{"formula": "Cl6 Pb1 Rb1 Tb1", "sg": "P3̄1c", "xc": "r2SCAN+rVV10 shifted to the HSE06 gap", "remark": "4f levels left out", "E_onset (direct absorption, α = 1/μm) [eV]": 5.75, "theoretical absorption onset relative to the band gap [eV]": 0.14, "E_onset (direct absorption, α = 10/μm) [eV]": 5.75, "direct-transition absorption coefficient α(589 nm) [per μm]": 0.00, "maximum theoretical PV efficiency for a 0.5-micrometer-thick absorber (direct absorption only) [%]": 0.0}
{"formula": "Br8 Cs1 Fe2 Tl1", "sg": "P1̄", "xc": "r2SCAN+U+rVV10 shifted to the HSE06 gap", "E_onset (direct absorption, α = 1/μm) [eV]": 3.01, "theoretical absorption onset relative to the band gap [eV]": 0.10, "E_onset (direct absorption, α = 10/μm) [eV]": 3.18, "direct-transition absorption coefficient α(589 nm) [per μm]": 0.00, "maximum theoretical PV efficiency for a 0.5-micrometer-thick absorber (direct absorption only) [%]": 4.4}